We ran r²SCAN on Pt$_7$Cu$_5$ (space group P3m1) and found that its density of states within about 0.4 eV of the Fermi level is 0.747 states/eV per atom. We ran HSE12 on BiIn$_3$Cu$_4$ (space group C2/c) and found that its density of states within about 0.4 eV of the Fermi level is 0.280 states/eV per atom. When NiPd$_2$Ti$_5$Si$_8$ (space group Pm) (biaxially strained by -1% in the (001) plane) is calculated with GGA-PBEsol, the density of states within about 0.4 eV of the Fermi level is 0.450 states/eV per atom, the energy relative to the unstrained cell is 2.328 meV/atom and the mean in-plane stress, positive in tension is -2.519 GPa. When CuLi$_3$Ir$_8$Ge$_4$ (space group I4/mmm) is calculated with LDA, the density of states within about 0.4 eV of the Fermi level is 0.323 states/eV per atom. When Mn2Co2Al7 (space group C2/m) is calculated with r²SCAN, the density of states within about 0.4 eV of the Fermi level is 0.377 states/eV per atom, the spin polarisation near the Fermi level is -21.70 % and the largest spin moment on one atom is 2.639 μB. When Ga$_3$B$_5$N$_5$P$_3$ (space group P3m1) is calculated with vdW-DF3-opt1, the density of states within about 0.4 eV of the Fermi level is 0.278 states/eV per atom. We ran MVS on Fe$_2$WNb$_3$ (space group P4/mmm) (NM calculation) and found that its density of states within about 0.4 eV of the Fermi level is 1.018 states/eV per atom. When Fe$_5$Si$_7$ (space group I4mm) (ε$_{biax}$ = -3% in the (001) plane, all other strains zero) is calculated with r²SCAN, the density of states within about 0.4 eV of the Fermi level is 0.502 states/eV per atom, the spin polarisation near the Fermi level is -55.87 % and the largest spin moment on one atom is 1.325 μB. When Au6InGe (space group Fmmm) is calculated with r²SCAN, the density of states within about 0.4 eV of the Fermi level is 0.306 states/eV per atom. When Mo$_3$TaSe$_3$Te$_5$ (space group P3m1) is calculated with rev-vdW-DF2, the density of states within about 0.4 eV of the Fermi level is 0.298 states/eV per atom. We ran GGA-PBEsol on Sn$_2$Pd$_7$AgAu$_2$ (space group Cm) and found that its density of states within about 0.4 eV of the Fermi level is 0.451 states/eV per atom. We ran GGA-PBEsol on SnAl$_5$Ag$_{12}$ (space group P$\bar{6}$2m) and found that its density of states within about 0.4 eV of the Fermi level is 0.292 states/eV per atom.